Computed values

amorphous indium gallium oxide with an atomic In:Ga ratio of 1:5, Ga atom (bonded to 5 O; 3.87 Å from the defect) at interstitial H (charge -1; as a hydroxyl; nearest metals Ga at 2.4 Å, Ga at 2.7 Å, In at 2.7 Å, Ga at 2.8 Å and In at 3.2 Å)
functional: r2SCAN meta-GGA
remark: such values missed their lab check; a learned potential made the glass; it may ionize in a larger cell; metals trap two of the electrons, and in HSE06 such forms are almost never as stable as charge +1; the sign means little, as η is near 1
quadrupole coupling C_Q of ⁷¹Ga: 10.4 MHz
field-gradient asymmetry η: 0.90